Simulation summary

compound, space group, case, method, remark, result
aluminum nitride deposited on ML molybdenum disulfide, -, -, DFT (r2SCAN), a learned potential made the glass; this method failed its lab check, volumetric mass density of the gate dielectric 2.978 g cm⁻³; high-frequency dielectric constant of the insulator 4.407
Cu2MgSiS4, "I-42m, #121", -, DFT (r2SCAN), signs depend on the cell's orientation, linear electro-optic coefficient r63 0.09 pm/V
BaAuZn2Ga, Imm2, -, DFT (r2SCAN), -, Vzz(Au) 28.5 ×10²¹ V/m²; Au-site field-gradient asymmetry parameter 0.47
InSiO3, P-31m, "Cl on O's site, in the growth that favours it most", r²SCAN with HSE06 band edges, -, charge-state +1 formation energy (EF at the VB maximum) -0.81 eV
silver zinc phosphate, "P2_1/c, #14", 300 K, DFT (r2SCAN), -, lattice thermal conductivity κL in the a direction 0.86 W/m-K; lattice contribution to the b-axis thermal conductivity 1.0 W/m-K
AuSb5, "C2/m, #12", Mössbauer signal from 197Au nuclei, r²SCAN+rVV10, -, quadrupole splitting ΔEQ of Au -1.70 mm/s; Vzz(Au) -16.0 ×10²¹ V/m²; Au-site field-gradient asymmetry parameter 0.04
PtSnO4, "I4_1md, #109", -, DFT (r2SCAN), -, h⁺ polaron eff. mass 3.5 m0
Nb4Al2CN, "P-3m1, #164", -, DFT (r2SCAN), -, lowest-energy plasmon 18.80 eV; bandwidth of hyperbolic dispersion 0.00 eV